Simulation summary

compound  symmetry  case  measured  theory  remark  result
CuAg₄Zn₄  I4/mmm  -  -  PBEsol  -  DOS within ~0.2 eV of E_F 0.265 states/eV per atom; G_VRH 22.89 GPa; Young's modulus (Voigt–Reuss–Hill average) 64.48 GPa; elastic stiffness c11 171.6 GPa; elastic stiffness c12 68.89 GPa; elastic stiffness c13 112.8 GPa
Co₂PtPd  Pmmm  -  -  WC  -  DOS within ~0.2 eV of E_F 1.144 states/eV per atom; average band velocity magnitude at E_F 3.138 10⁵ m/s; spin polarisation of the electronic states near the Fermi level -68.12 %; highest spin magnetic moment among all atomic sites 1.871 μB
Ir₄AgCu  Amm2  -2.4% [010] uniaxial strain  -  PBEsol  -  DOS within ~0.2 eV of E_F 1.166 states/eV per atom; E_strained − E_unstrained 8.915 meV atom⁻¹; applied uniaxial stress (σ > 0 for tension) -9.498 GPa
La3In4Ge2  C2/m  -  -  r²SCAN+SOC  -  DOS within ~0.2 eV of E_F 0.357 states/eV per atom
CrRh₆Sn  P4/mmm  -  -  BLYP+SOC  -  DOS within ~0.2 eV of E_F 0.773 states/eV per atom; highest spin magnetic moment among all atomic sites 1.148 μB; maximum absolute local orbital moment 0.018 μB
Al₂Ga₂N₃As  P3m1  -1.2% [0001] uniaxial strain  -  OFR2  -  DOS within ~0.2 eV of E_F 0.099 states/eV per atom; E_strained − E_unstrained 1.526 meV atom⁻¹; applied uniaxial stress (σ > 0 for tension) -2.459 GPa
Fe₄Co₃Ni  I4/mmm  at the lattice parameters of Fe₄Ir₃Ni  -  SOGGA11  -  DOS within ~0.2 eV of E_F 1.275 states/eV per atom; spin polarisation of the electronic states near the Fermi level -62.48 %; highest spin magnetic moment among all atomic sites 2.598 μB
uranium trisilicide (USi₃)  Pm-3m  (001) in-plane biaxial strain of +0.5%  -  LDA+SOC  -  DOS within ~0.2 eV of E_F 0.883 states/eV per atom; average band velocity magnitude at E_F 3.698 10⁵ m/s; E_strained − E_unstrained 0.717 meV atom⁻¹; mean biaxial stress (tension positive) 1.431 GPa
LaIBr  P2₁/m  -  -  LDA  -  DOS within ~0.2 eV of E_F 0.775 states/eV per atom
Lu₄CuIn₃  P4/mmm  (001) in-plane biaxial strain of +1.6%  -  SG4  doubtful  DOS within ~0.2 eV of E_F 0.679 states/eV per atom
NiCo  Pm-3m  -  NiCo (Fm-3m): ordered moment 1.8 μB (for Co, neutron diffraction)  SCAN+rVV10  -  DOS within ~0.2 eV of E_F 0.917 states/eV per atom; average band velocity magnitude at E_F 3.724 10⁵ m/s; spin polarisation of the electronic states near the Fermi level -66.59 %; highest spin magnetic moment among all atomic sites 1.977 μB
Ca2Cd3Cu2  C2/m  -  -  r2SCAN  -  DOS within ~0.2 eV of E_F 0.431 states/eV per atom
Au₃Cu₂  R-3m  -  -  WC  -  DOS within ~0.2 eV of E_F 0.308 states/eV per atom
cubic potassium hexabromoosmate(IV)  -  +2% strain along the [111] axis, no transverse cell relaxation  -  PBEsol  -  DOS within ~0.2 eV of E_F 0.541 states/eV per atom; spin polarisation of the electronic states near the Fermi level -97.18 %; highest spin magnetic moment among all atomic sites 1.290 μB; E_strained − E_unstrained 0.708 meV atom⁻¹; applied uniaxial stress (σ > 0 for tension) 0.509 GPa
ZrPb  I4₁/amd  -  -  rMS-RPBEl  -  DOS within ~0.2 eV of E_F 0.675 states/eV per atom; average band velocity magnitude at E_F 3.896 10⁵ m/s
Ag₃Cu₄  I4/mmm  -  -  MVS  -  DOS within ~0.2 eV of E_F 0.291 states/eV per atom